Task: estimate the HISS result for the point defect V_{Ge} in zinc-blende SiGe (an ordered alloy, net spin 2 μB at charge -2 and 1 μB at charge -3) (remark: the same atoms are lower as another defect; the spin is unsure; it has rearranged away from the named sites; this method missed its lab check).
Answer: charge-state transition level (-2/-3) referenced to the VBM 0.59 eV and charge-state transition level (-2/-3) under the CBM 0.76 eV

Task: estimate the HSE06 (partly with r²SCAN force constants) + T-matrix result for Ru on B's site in cubic BAs (F-43m) (charge +1) (remark: not checked against measurements; from a small supercell, whose images affect the defect strongly).
Answer: ν_res for phonon scattering 2.9 THz

Task: estimate the rev-vdW-DF2//r²SCAN+rVV10 result for the reaction Co(C5H5)(CO)* → Co(C5H5)* + CO* (further dissociation; following CoCp(CO)2 → Co(C5H5)(CO)* + CO*; the grafted Co is bonded to three Ru of the surface) on unpassivated Ru(0001) surface (1.01 nm² cell) (remark: not checked against measurements).
Answer: reaction energy 0.22 eV

Q: What does HISS give for a Si dangling bond (backed by one Ge, one O and one Si) with Al in place of the Si near the interface of HfO2/SiO2 on Si0.75Ge0.25(001) strained to Si (0.6 Å into the Si0.75Ge0.25 from interface 1, the upper (001) face of Si0.75Ge0.25 against SiO2) (remark: one site in one model; shallow levels aren't counted)?
A: The stable charge from the valence band maximum to the conduction band minimum of Si₀.₇₅Ge₀.₂₅ is 0.00 e.

Task: estimate the ωB97M-V/C-PCM//B3LYP-D4 result for the breaking of the silicon-silicon bond in SiH(SiH₃)₂-SiH₃ (a molecular model of silicon) by H₃PO₄ under aqueous conditions (3 further explicit waters, etchant at 1 mol/L, direct path with no adduct) (remark: this method missed its lab check).
Answer: G_rel of the reactant complex (RC) at 25 °C, with the infinitely separated reactants set to zero 39.3 kJ mol⁻¹, Gibbs energy at 25 °C of the activated complex (forming Si···O, breaking Si···Si, transfer of 2 H) minus that of the isolated reactants 151.4 kJ mol⁻¹ and ΔG of the product complex vs. separated reactants (25 °C) -31.8 kJ mol⁻¹

Q: What does PBE0-D3(BJ)//ωB97X-D3(BJ) give for an intermediate of the gas-phase silylation Rh(C2H4)2(acac) + Si2H6 → Rh(C2H4)2(SiH3) + SiH3OC(CH3)(CHC(CH3)(O)) (singlet, whose only reacting bonds are the old Rh-O and the new Rh-Si; acac: acetylacetonate) (remark: not checked against measurements)?
A: The ΔH_298 with respect to the isolated reactants is -43.2 kJ mol⁻¹.

Task: estimate the CCSD(T)//PBE0-D3(BJ) result for the gas-phase reaction Pd(acac)2 → Pd(acac) + acac (acac: acetylacetonato) (remark: not checked against measurements).
Answer: bond dissociation enthalpy at 298 K 353.2 kJ mol⁻¹

Q: What does collision theory for hard spheres 5 Å across give for the gas-phase abstraction Ni(dmap)2 + OH → Ni(CH3N(CH3)CH2C(CH3)O)(dmap) + H2O (dmap: 1-dimethylamino-2-propoxide) (remark: not checked against measurements; no saddle was found, and the real rate may be far lower)?
A: The log10 of an upper bound on the high-pressure-limit rate coefficient in cm³ molecule⁻¹ s⁻¹ at 100 °C is -9.3, the log10 of an upper bound on the high-pressure-limit rate coefficient in cm³ molecule⁻¹ s⁻¹ at 200 °C is -9.2, the log10 of an upper bound on the high-pressure-limit rate coefficient in cm³ molecule⁻¹ s⁻¹ at 300 °C is -9.2 and the log10 of an upper bound on the high-pressure-limit rate coefficient in cm³ molecule⁻¹ s⁻¹ at 400 °C is -9.1.

Q: What does r²SCAN+rVV10 give for the reaction Si-O + H2S → Si-SH + H-O of one molecule with one Si-O bond in a-SiO₂ (at one 1.62 Å bond picked as typical, with the attacked Si bonded to 4 O, and the leaving O to 2 Si at an angle of 142° to the bond, in the product) (remark: a learned potential made the glass)?
A: The net charge on the attacked Si by Bader partitioning is 3.10 e, the Bader charge of the leaving oxygen is -1.46 e, the Bader charge of the sulfur from the molecule is -0.63 e and the Bader charge on the transferred H atom is 0.66 e.

Q: What does r²SCAN+rVV10 give for a 5-atom Rh cluster on bare wurtzite ZnO(10-10) (lowest heaped or upright form)?
A: The min. d(Rh–Rh), intracluster is 2.37 Å, the shortest distance to a surface O atom is 2.22 Å, the total Bader charge of the cluster is 0.35 e, the net Hirshfeld spin moment of the cluster is 5.0 μB and the metal–support adhesion energy of the whole cluster, with the free cluster held in its adsorbed shape (positive if bound) is 6.12 eV.

Q: What does PBEsol + Landauer transport give for P_Si at the (112)[1-10] STGB in C11b MoSi₂ (1.22 solute atoms per nm²) (remark: the same calculation in r2SCAN missed its lab check on pure metals' clean boundaries; may not be converged; sensitive to the cell, as the crystal has few channels)?
A: The ΔRA relative to the clean boundary is -3.7 fΩ m², the resistance-area product is 10.0 fΩ m², the mean electron reflectivity is 59.1 % and the Landauer conductance per unit area is 0.05903 ×10¹⁵ S/m².

Q: What does ωB97X-D3(BJ) give for the product complex of the gas-phase ligand exchange Al(CH3)2Cl + AlCl3 → Al(CH3)Cl2 + Al(CH3)Cl2 (singlet)?
A: The d(Al–C) for the bond formed by the reaction is 1.92 Å and the Mayer bond order of the Al–C bond formed in the reaction is 1.17.

Q: What does ωB97M-V//r²SCAN+rVV10 give for the reaction O-H* + Ru(C6H6)(chd) → O-Ru(C6H6)(chd·H)* (Ru(C6H6)(chd) = (benzene)(1,3-cyclohexadiene)ruthenium) on amorphous Al₂O₃ with 7.2 OH/nm² (1.11 nm² cell) (remark: not checked against measurements; one patch of a glass that a learned potential made; other bonds change too; the slab has a lower form)?
A: The ΔE, separated reactants → adsorbed products is -0.97 eV.

Q: What does r²SCAN+rVV10//rev-vdW-DF2 give for MeCp adsorbed on Ir(111) precovered with 5.6 CO per nm² (1.61 nm² cell) (remark: the same calculation in rev-vdW-DF2 missed its lab check on clean surfaces; the clean surface's cell may differ in width)?
A: The weakening of adsorption relative to the clean surface (positive if weaker) is 0.31 eV.

Task: estimate the transition-state theory on HSE06-D3(BJ)//r²SCAN+rVV10 result for the reaction SiH2Cl* + H* → SiH2* + HCl(g) (elimination from an adsorbed fragment; the group's Cl leaves with the other site's H) at two bonded surface atoms (Ge-SiH2Cl and Ge-H) on otherwise H-covered Ge(110) (1.36 nm² cell) (remark: not checked against measurements; the products lie above the transition state).
Answer: common logarithm of the reaction rate constant over the barrier (s⁻¹) at T = 300 °C -7.0, common logarithm of the reaction rate constant over the barrier (s⁻¹) at T = 400 °C -4.1 and common logarithm of the reaction rate constant over the barrier (s⁻¹) at T = 500 °C -1.9

Task: estimate the DFT (r2SCAN) result for polar o-HfO₂ (Pca21) with 12.5% Y on the cation sublattice, 3.12% compensating vacancies on the O sublattice and sequential dopant filling of neighboring cation planes normal to the a axis (stress-free, Hf28Y4O62 cell).
Answer: lattice parameter a 5.253 Å, unit-cell dimension along the b axis 5.085 Å and unit-cell parameter c 5.103 Å